Computed values

Calculations on a Ge atom occupying a P lattice site in In2 P1 Sb1 (P3m1, No. 156) (1 in 9) with DFT (r2SCAN) yield a substitution energy E$_{sub}$ of 0.81 eV.
Calculations on Ge substituting for Ni in ZrNi2Si2 (I4/mmm) (1 in 10) with optB86b-vdW (remark: doubtful: it includes the strain energy of another functional's geometry) yield a substitution energy E$_{sub}$ of 2.07 eV.
Calculations on a Co atom occupying an In lattice site in chalcopyrite copper indium diselenide (1 in 10) with SevenNet-0 (machine-learned potential) yield a substitution energy E$_{sub}$ of 1.38 eV.
Calculations on Te substituting for Se (site 2 of 2) in SeS (P212121) (1 in 16) with HSE06+D3(BJ) (remark: doubtful: it includes the strain energy of another functional's geometry) yield a substitution energy E$_{sub}$ of 0.13 eV.
Calculations on a Mo atom occupying a Cu lattice site in chalcopyrite copper aluminum disulfide (1 in 8) with hybrid DFT (HSE06) (remark: doubtful: it includes the strain energy of another functional's geometry) yield a substitution energy E$_{sub}$ of 2.94 eV.
Calculations on a Mo atom occupying a Nb lattice site (site 5 of 5) in As1 Nb2 P1 (C2, No. 5) (1 in 16) with MACE-MPA-0 (machine-learned potential) yield a substitution energy E$_{sub}$ of 0.95 eV.
Calculations on a Zn atom occupying an Au lattice site (site 3 of 3) in Au4 Ca2 Ga3 Sn1 (C222, No. 21) (1 in 12) with hybrid DFT (HSE06) (remark: doubtful) yield a substitution energy E$_{sub}$ of 0.70 eV.
Calculations on a Nb atom occupying a Ti lattice site (next to 8 Ti and 4 Zn) in Au1 Ti4 Zn1 (P4/mmm, No. 123) (1 in 16) with hybrid DFT (HSE06) yield a substitution energy E$_{sub}$ of 0.48 eV.
Calculations on a Ga atom occupying a Ge lattice site (site 1 of 2) in Ge3 Hf3 N8 (C2, No. 5) (1 in 6) with hybrid DFT (HSE06) (remark: doubtful: it includes the strain energy of another functional's geometry) yield a substitution energy E$_{sub}$ of 0.78 eV.
Calculations on Ni substituting for Zn (next to 4 Ag and 8 Zn) in Ag4Zn5 (I4/mmm) (1 in 15) with hybrid DFT (HSE06) yield a substitution energy E$_{sub}$ of 0.21 eV.
Calculations on a La atom occupying a Ca lattice site (site 1 of 2) in B3 Ca4 O10 Sm1 (Cm, No. 8) (1 in 8) with DFT (PBEsol) yield a substitution energy E$_{sub}$ of -0.66 eV.
Calculations on a Mn atom occupying a Cu lattice site in copper(I) tetracyanoborate (CuBC$_4$N$_4$) (P-43m, No. 215) (1 in 4) with PET-OMat-S (machine-learned potential) yield a substitution energy E$_{sub}$ of -0.72 eV.